SiO<sub>2</sub>(101) (α-cristobalite, 4.9 single silanols/nm²), band of the rock of CH3 bonded to Si (the lower in wavenumber of 2 such; one mode per cell) at the reacting site after the step O-H* + SiMe3(NEt2) → O-SiMe2(NEt2)* + CH4, 1.6 nm² per periodic cell | rev-vdW-DF2 (remark: not checked against measurements; the product may have lower forms) | IR intensity per cell from the dynamic dipole normal to the surface: 1.2 km/mol